DFT results

| compound | space group | functional | imaginary part of the film's refractive index at 365 nm | n_film(365 nm) |
|---|---|---|---|---|
| yttrium scandate | Ibca | r²SCAN with the gap of HSE06, with independent particles | 0.00 | 2.04 |
| Ta8WRe3Au12 | P4/mmm | r²SCAN, with independent particles | 2.88 | 3.53 |
| Mo2Os2N | P63/mmc | r²SCAN, with independent particles | 3.81 | 4.19 |
| Y4GaN3 | P63/mmc | r²SCAN, with independent particles | 1.10 | 2.13 |
| WRe2N | P-6m2 | r²SCAN, with independent particles | 2.71 | 4.05 |
| NiPtRhIrO6 | R3 | r²SCAN+U with the gap of HSE06, with independent particles | 2.12 | 3.17 |
| Ta2W3Si10 | I4/mmm | r²SCAN, with independent particles | 2.35 | 4.12 |
| delafossite CuRhO2 | R-3m | r²SCAN+U with the gap of HSE06, with independent particles | 0.55 | 3.47 |
| Zr2Co2GeTe | R3m | r²SCAN with the gap of HSE06, with independent particles | 3.06 | 4.57 |
| ScHfRuIr | F-43m | r²SCAN, with independent particles | 1.97 | 3.40 |
| TiMo3N4 | Fmm2 | r²SCAN, with independent particles | 2.41 | 4.01 |
| Sc3Hf4Ir4Pt3Sb7 | R3m | r²SCAN with the gap of HSE06, with independent particles | 2.51 | 4.06 |
| Li2PdSn | F-43m | r²SCAN, with independent particles | 0.83 | 1.73 |
| Ni2Rh3O8 | R-3m | r²SCAN+U, with independent particles | 0.65 | 2.99 |
| IrTe3 | P2_1/c | r²SCAN+rVV10 with the gap of HSE06, with independent particles | 2.55 | 3.29 |
| MgV2Ir3Sb3 | Imm2 | r²SCAN with the gap of HSE06, with independent particles | 2.78 | 3.90 |
| ordered ScInTe1.5Se0.5 | R3m | r²SCAN, with independent particles | 2.36 | 3.54 |
| LiCdSb | F-43m | r²SCAN+rVV10 with the gap of HSE06, with independent particles | 1.83 | 3.93 |
| Mg5Ag2Sb4 | P-42m | r²SCAN with the gap of HSE06, with independent particles | 2.65 | 4.51 |
| Hf5Ge3B | P6_3/mcm | r²SCAN, with independent particles | 2.66 | 2.93 |
| CuPdO2 | Pmna | r²SCAN+U with the gap of HSE06, with independent particles | 0.80 | 3.46 |
| RhSiSe | P2_1/c | r²SCAN+rVV10 with the gap of HSE06, with independent particles | 1.94 | 4.06 |
| Os2TiSi | Fm-3m | r²SCAN, with independent particles | 3.59 | 5.14 |
| Ti2Nb7O9 | P4/mmm | r²SCAN+U, with independent particles | 2.28 | 1.91 |